formula & symmetry & theory & energy of formation [eV/atom] \\
\hline
TaAsO & P21/c & DFT-PBEsol & -1.29 \\